With PBE, we obtain for the (100) face of titanium niobium silicide (TiNbSi$_{2}$) in Immm, No. 71 (5.4 Å thick layer) a work function φ of 4.08 eV.
Calculations on the (100) surface of Pd2GeSi in P21 (14.8 Å film) with PBE yield a work function φ of 4.46 eV.
Calculations on a 2D slab of tin molybdenum sulfide (SnMoS$_{4}$) in Cm, No. 8 (1L nanosheet) with LDA yield a work function φ of 6.01 eV.
With PBE, we obtain for the (110) B2 CuZn surface (10.5 Å thick layer) a work function φ of 4.64 eV.
Calculations on the (11$\bar{2}$0) face of In-Pb compound InPb in R$\bar{3}$m, No. 166 (10.5 Å thick layer) with RPBE yield a work function φ of 3.45 eV.
With optB88-vdW, we obtain for a 2D slab of scandium niobium sulfide (ScNbS$_{4}$) in P2/m, No. 10 (3L) a work function φ of 6.20 eV.
Calculations on the (111) surface of alpha′-Ag3In in Pm-3m (14.7 Å film) with PBE yield a work function φ of 4.37 eV.
Calculations on the (001) face of Ni-Au-Sn compound Ni$_{2}$AuSn in Cmcm, No. 63 (8.6 Å thick layer) with PBEsol yield a work function φ of 4.83 eV.
With PBE, we obtain for the (11$\bar{2}$0) face of Au-In-Sn compound Au$_{2}$In$_{3}$Sn in R3m, No. 160 (7.0 Å thick layer) a work function φ of 4.12 eV.
With PW91, we obtain for the (10$\bar{1}$1) face of Ag-Al compound AgAl in R$\bar{3}$m, No. 166 (5.1 Å thick layer) a work function φ of 4.10 eV.
Calculations on the (110) face of NbP (niobium phosphide) in I4$_{1}$md, No. 109 (3.5 Å thick layer) with rSCAN yield a work function φ of 4.39 eV.
With PBEsol, we obtain for Cl substituting for S in a sheet of TiSTe (under +3% of biaxial strain in its plane, 1 in 12) (remark: doubtful) a work function φ of 5.03 eV.